| Formula | Symmetry | System | Functional | Result |
|---|---|---|---|---|
| MgBiVO5 | P21/c | +1.6% biaxial strain in the (001) plane | PET-OMat-S (machine-learned potential) | volume 15 Å³ per atom |
| Hf1 N2 Zr1 | P4/mmm, tetragonal | - | LDA | density of states within about 0.2 eV of the Fermi level 0.299 states/eV per atom; mean Fermi velocity 10.34 10⁵ m/s |